Calculated properties

With DFT (PBEsol), we obtain for RuNi₂Cu₂ [C2/m] a volume of 11 Å³ per atom.
With MACE-MPA-0 (machine-learned potential), we obtain for Mg₆Al₂ScGaO₁₂ [Pm] a volume of 12 Å³ per atom.
With DFT (PBEsol), we obtain for a sheet of GaSe (under -0.8% of biaxial strain in its plane) an ionization energy of 5.9 eV.
Calculations on ordered W₀.₅Mo₀.₅N [Cm] with optB88-vdW yield a theoretical bandgap of 0.0 eV.
Calculations on a two-dimensional (2D) nanosheet of ZrSSe [P3m1] (2L) with PBE+D3(BJ) yield a CBM effective mass of 0.42 m_e.
Calculations on the (100) face of ordered Hf₀.₅Zr₀.₅Al₃ [I4mm] (thickness t = 9.9 Å) with DFT (PBE) yield a work function φ of 4.4 eV.
Calculations on the (110) face of B2 ruthenium aluminide (thickness t = 12.7 Å) with DFT (PBE) yield a work function φ of 4.7 eV.
With DFT (PBEsol), we obtain for CaMgO₄ [P2₁/c] a theoretical bandgap of 3.4 eV.